Simulation summary

When the reaction CCHCHCHC(C)CHC* → CCHC(C)CHCHCC* + H* on Ru(0001) is calculated with r²SCAN+rVV10//rev-vdW-DF2 (remark: not checked against measurements), the energy change of the surface reaction, each species adsorbed on its own is 0.09 eV.
When the reaction aniline → NHPh* + H* (by N-H scission, opening one of the surface's Si-O bonds) on methylated amorphous SiO2 with 2.8 Si-CH3/nm² and 1.4 OH/nm² (model of SiOCH) (A = 1.45 nm² per cell) is calculated with ωB97M-V//r²SCAN+rVV10 (remark: not checked against measurements; one patch of a glass that a learned potential made; the slab may have a lower form), the ΔE, separated reactants → adsorbed products is -0.61 eV.
We ran RPBE//rev-vdW-DF2 on MoBr3* dissociation to MoBr2* + Br* at the (111) surface of molybdenum (remark: this method puts whole depositions too far uphill) and found that its energy change of the surface reaction, each species adsorbed on its own is -0.46 eV.
We ran RPBE//rev-vdW-DF2 on the formation of SiCl3* and iPr-amd* from SiCl3N(C(CH3)(NCH(CH3)2))(CH(CH3)2)* on the CoSi(100) surface terminated by Co and Si atoms (iPr-amd: N,N'-diisopropylacetamidinate) (remark: not checked against measurements; a lower, chelated state may have been missed) and found that its energy change of the surface reaction, each species adsorbed on its own is -1.82 eV.
We ran HSE06-D3(BJ)//r²SCAN+rVV10 on the reaction O-H* + MoCl5 → O-MoCl4* + HCl at a full inhibitor layer of bis(dimethylamino)dimethylsilane (bound by SiMe2(NMe2)2 + H* → SiC4H12N* + C2H7N; 3.1 per nm²), less one molecule per cell, on a-Ta2O5 slab with 4.7 surface OH per nm² (A = 1.27 nm² per cell) (remark: not checked against measurements; its electronic state is in doubt; one patch of a glass that a learned potential made; other bonds change too; the slab has a lower form) and found that its reaction energy from the separated reactants to the separated products is -0.90 eV.
When the reaction WH2(Cp)* → WH2* + (Cp)* on W(110) is calculated with optB88-vdW//rev-vdW-DF2 (remark: this method puts whole depositions too far uphill), the energy change of the surface reaction, each species adsorbed on its own is 0.16 eV.
When the etch step (*Si)2(*SiF)GeF → the surface without it + GeF2(g) (GeF2 leaving, with its neighbour's F; Ge in place of the reacting Si atom) on Si(100)(2×1)-F, one F atop each dimer atom (surface area of 1.18 nm² per cell) is calculated with HSE06-D3(BJ)//r²SCAN+rVV10 (remark: r2SCAN+rVV10 missed its lab check on desorption; for the first to leave a perfect terrace), the energy change of reaction through to fully separated products is 4.92 eV and the ΔE_des of the gaseous product is 0.81 eV.
When the reaction CHC(O)O* → CO2* + CH* on Rh(111) is calculated with r²SCAN+rVV10//rev-vdW-DF2 (remark: not checked against measurements; the slab's lower magnetic state isn't used), the energy change of the surface reaction, each species adsorbed on its own is -0.69 eV.
We ran RPBE//r²SCAN+rVV10 on the reaction Mo(MeCp)(CO)2(NO) → Mo(MeCp)(CO)2* + NO* (Mo(MeCp)(CO)2(NO) = dicarbonyl(methylcyclopentadienyl)(nitrosyl)molybdenum) on clean (001) surface of C54-TiSi2 (A = 1.57 nm² per cell) (remark: not checked against measurements; the slab has a lower form) and found that its ΔE, separated reactants → adsorbed products is -2.56 eV.
When the reaction MoO2Cl2 → MoO2Cl* + Cl* at a full inhibitor layer of HCOOH (bound by HCOOH → CHO2* + ½ H2; 5.6 per nm²) on pristine (100) surface of TiN (A = 1.78 nm² per cell) is calculated with r²SCAN+rVV10 (remark: not checked against measurements; other bonds change too; the inhibitors move aside, over an unknown barrier), the ΔE, separated reactants → adsorbed products is -0.04 eV.
We ran optB88-vdW//rev-vdW-DF2 on the reaction Ru(Me-amd)2* + H* → Ru(Me-amd)* + HMe-amd* on Ru/Si-terminated CsCl-type RuSi(110) (HMe-amd: N,N'-dimethylacetamidine, Me-amd: N,N'-dimethylacetamidinate) (remark: this method puts whole depositions too far uphill) and found that its energy change of the surface reaction, each species adsorbed on its own is 0.99 eV.
We ran r²SCAN+rVV10//rev-vdW-DF2 on CHNH2(ads) → NH2(ads) + CH(ads) on mixed-terminated (Al/Ni) NiAl(110) (remark: not checked against measurements) and found that its energy change of the surface reaction, each species adsorbed on its own is -0.47 eV.
When the reaction cyclo[CH(CH2CH3)CH2CH2CH2CH2]* → cyclo[C(CH2CH3)CH2CH2CH2CH2]* + H* on Si-terminated IrSi(011) (axes b < a < c) is calculated with rev-vdW-DF2 (remark: not checked against measurements), the energy change of the surface reaction, each species adsorbed on its own is -0.37 eV.
We ran rev-vdW-DF2//r²SCAN+rVV10 on the reaction nPrCOOH → C4H7O2* + H* (by O-H scission, opening one of the surface's Si-N bonds; nPrCOOH = butanoic acid) on a-Si3N4 slab terminated by NH2 (4.3 nm⁻²) and NH (4.3 nm⁻²) (A = 1.16 nm² per cell) (remark: not checked against measurements; its edge-sharing tetrahedra may be unusually reactive; one patch of a glass that a learned potential made; the slab has a lower form) and found that its ΔE, separated reactants → adsorbed products is -1.04 eV.
We ran r²SCAN+rVV10 on the reaction HfCl4 → HfCl3* + Cl* on amorphous Al2O3 with 7.2 OH per nm² (1.11 nm² cell) (remark: not checked against measurements; one patch of a glass that a learned potential made; other bonds change too; the product is barely a minimum; the slab has a lower form) and found that its ΔE, separated reactants → adsorbed products is -2.44 eV.